Calculated properties

MoWO6 (space group No. 99), -2% (001) biaxial strain; PBEsol; average volume per atom 14 A^3/atom
NbSTe (space group No. 187); r²SCAN+rVV10; average volume per atom 23 A^3/atom